| Compound | Space group | System | Method | Remark | Result |
|---|---|---|---|---|---|
| zircon-type ZrSiO4 | - | migration of the chlorine interstitial, path: the lowest for long-range travel along one line, charge +1 | DFT (PBEsol) | not checked against measurements | E_mig 0.33 eV |
| *HI → *H + *I on Mo(321), I precoverage 6.3 atoms/nm² | - | surface cell area 1.11 nm² | harmonic transition-state theory on rev-vdW-DF2 | this method missed its lab check on clean surfaces' barriers | 300 °C reverse rate constant per site at unit coverages, log10(k/s⁻¹) -2.8 |
| diamond cubic silicon | - | C_Si–Fe_i complex, μ_tot(q = +1) = 3 μB, μ_tot(q = 0) = 2 μB, q = +1 in a metastable atomic configuration | DD-r2SCAN | the pair isn't bound at some charges | configuration-coordinate difference ΔQ between the q = +1 and q = 0 equilibrium geometries 1.17 amu^½ Å; ΔR_max between charge states +1 and 0 0.11 Å |
| zinc-blende ZnS(110), with one H2S for each top Zn, a third of them split into SH and H | - | band of the S-H stretch of weakly hydrogen-bonded SH2 bonded to Zn (the lower in wavenumber of 2 such; one mode per cell) at the reacting site after the step S-H* + MoO2Cl2 → S-MoO2Cl* + HCl, 1.2 nm² cell | DFT (PBEsol) | not checked against measurements; the product may have lower forms; rough, from few k-points | infrared band strength per cell, summed over the two in-plane axes 3100 km/mol |
| cobalt aluminide | Pm-3m, #221 | [111] tensile test under a steady hydrostatic tensile preload of 2 GPa, otherwise free to deform, stress and strain zeroed after preloading | RPBE | - | true stress at 1% elongation 2.93 GPa; true stress at 2.5% elongation 6.83 GPa; true stress at 5% elongation 12.1 GPa; true stress at 7.5% elongation 16.2 GPa; true stress at 10% elongation 19.2 GPa; true stress at 12.5% elongation 21.4 GPa |
| S diffusion along the coincidence interface of Ir(111) with N-terminated WC-type TaN(0001) | - | matched at 16:13 surface cells, rotated by 13.9°, TaN strained by 2.7% and 2.7% | RPBE | the same calculation in r2SCAN missed its lab check; an idealized interface | Q = E_f + Em along [-101] (E_f = 0 if no defect must form) 1.60 eV; Q = E_f + Em along [1-21] (E_f = 0 if no defect must form) 1.60 eV; activation energy difference relative to bulk diffusion, along the easiest direction -1.03 eV; Qgb − Qv + E_seg (minimum over directions, E_seg < 0 for segregation) -3.31 eV |
| copper | Fm-3m, #225 | freestanding (110) thin film (t = 1.14 nm), 9-atomic-layer slab, ordered F adsorption on the top side at 5.5 × 10¹⁴ atoms/cm², conduction along [1-10] at 300 K, site-projected within atomic spheres | DFT (r2SCAN) | - | fraction of the ballistic conductance carried by the adsorbed F atoms 1.6 %; fraction of the ballistic conductance carried by layer 1 from the top 11.3 %; fraction of the ballistic conductance carried by layer 2 from the top 9.6 %; fraction of the ballistic conductance carried by layer 3 from the top 11.2 %; fraction of the ballistic conductance carried by layer 4 from the top 10.7 %; fraction of the ballistic conductance carried by layer 5 from the top 11.5 % |
| GaN capped with Si3N4 on its polar surfaces | - | N atom (bonded to 2 Si at 1.73 to 1.76 Å and 1 Ga at 1.98 Å; 0.0 Å from the defect's centre; 1.3 Å into the amorphous Si3N4 from the interface at the Ga face (0001) of GaN) at an N dangling bond (backed by two Si and one Ga) (charge +1; 1.3 Å into the amorphous Si3N4 from the interface at the Ga face (0001) of GaN) in a stack | r2SCAN ΔSCF on HSE06 geometries | atoms' shifts narrowly missed their lab check; one small model of the interface; includes a wider rearrangement of the stack | defect-induced shift in the N 1s binding energy of the same atom -1.01 eV |
| parallel bilayer of GaSe-type GaTe in AbbA BccB stacking | - | stacking written from the bottom layer up, anion sites capitalized | r2SCAN+rVV10 | not checked against measurements | valence band maximum with respect to the top-side vacuum level, at 0.12 of the Γ→K distance -5.156 eV; layer 1 character of the valence-band maximum (bottom layer = 1) 48 %; layer 2 character of the valence-band maximum (bottom layer = 1) 52 %; CB edge position (M point) vs. top vacuum level -3.889 eV; CBM weight on layer 1 from the bottom 68 %; CBM weight on layer 2 from the bottom 32 % |
| a-Ga-Zn-O (cation ratio Ga:Zn = 1:5) | - | O atom (bonded to 2 Ga and 2 Zn; 3.13 Å from the defect) at an O vacancy holding one H (charge +1; as H on metal; the missing O was bonded to 1 Ga and 2 Zn; nearest metals Zn at 1.7 Å, Zn at 1.8 Å, Ga at 2.9 Å, Zn at 3.0 Å and Zn at 3.5 Å) | DFT (r2SCAN) | not checked against measurements; a learned potential made the glass; without the cell's charged background, about 0.2 eV higher per unit of positive charge; with the core hole its sign may differ | initial-state ΔBE(O 1s) vs. the O mean in the defect-free film 0.94 eV; ΔEB(O 1s, initial state) with respect to the same site in the defect-free cell 0.03 eV |
| Al–N bond cleavage in AlCl2(H2O)-NH2 (a cluster model of AlN) by HCl in aqueous solution | - | 1 M pre-complexed etchant, +3 explicit H2O, new metal-ligand bond forms first | PBE0-D3(BJ)/SMD//B3LYP-D4 | this method missed its lab check; the metal has fewer neighbors than in many solids, so may react far more easily than its film; the metal may hold too few waters; ωB97M-V's barriers on metals are below measured ones | Gibbs energy of activation at 25 °C taken as the largest increase from the reactants or any preceding minimum 84.4 kJ/mol; log₁₀(k_TST/s⁻¹) per bond (25 °C, [preassociated etchant] = 1 M) -2.0 |
| alpha-alumina | R-3c, #167 | point defect Hg_Al, charge +1, spin 1, about C3 symmetry, nucleus: Al with 6 O at 1.82 to 1.97 Å, 2.9 Å from the atom with the most spin, mean of 3 alike | DD-PBE0 on HSE06 geometries | - | quadrupole coupling constant CQ(²⁷Al) -3.02 MHz; net spin within the atom's Voronoi cell -0.005 electrons |
| a-In-Zn-O (cation ratio In:Zn = 1:1) | - | O atom (bonded to 2 In and 2 Zn; 3.81 Å from the defect) (the lower in coupling of 2 such) at interstitial H (charge -1; as a hydroxyl; nearest metals In at 2.6 Å, In at 2.7 Å, In at 3.2 Å, In at 3.2 Å and In at 3.4 Å) | DFT (r2SCAN) | such values missed their lab check; a learned potential made the glass; it may ionize in a larger cell; metals trap two of the electrons, and in HSE06 such forms are almost never as stable as charge +1 | ¹⁷O quadrupole coupling constant (C_Q) -3.30 MHz; electric-field-gradient (EFG) asymmetry η 0.41 |
| F-covered amorphous SiO2 (4.1 F atoms/nm²) | - | ligand transfer F* + B(CH3)3 → CH3* + BF(CH3)2, which hands CH3 to a top Si atom (originally bonded to 3 O and 1 F), 1.45 nm² surface cell | transition-state theory on rev-vdW-DF2//r2SCAN+rVV10 | r2SCAN+rVV10 missed its lab check on barriers; one patch of a glass that a learned potential made; the surface is metastable, as it has a lower form | log10 of the reaction rate per free site (s⁻¹) from the gas at 1 Torr and 150 °C -19.4; log10 of the reaction rate per free site (s⁻¹) from the gas at 1 Torr and 250 °C -15.7; log10 of the reaction rate per free site (s⁻¹) from the gas at 1 Torr and 350 °C -13.2; lg(k/s⁻¹) at 150 °C, reactant already adsorbed -11.5; lg(k/s⁻¹) at 250 °C, reactant already adsorbed -7.1; lg(k/s⁻¹) at 350 °C, reactant already adsorbed -4.1 |
| gallium on the arsenic site near the HfO2/GaAs(110) interface | - | depth 5.2 Å into GaAs from interface 1 (top GaAs(110)/HfO2 interface), bonded to 4 Ga | TASK | one site in one model; the same calculation in HSE06 missed its lab check | ε(0/-1) − E_VBM, GaAs 0.37 eV; ε(-1/-2) − E_VBM, GaAs 0.56 eV |
| initially bare GaAs(110), after adsorbing 11.8 H per nm² | - | 1.35 nm² cell | r2SCAN+rVV10 | a rebuilt layer, which a real surface needn't reach; from a provisional projection | mean H-Ga ICOHP for added hydrogen bonded to 1 Ga -5.85 eV; average covalent bond order ICOBI between H and Ga for newly added H bonded to 1 Ga 0.92 |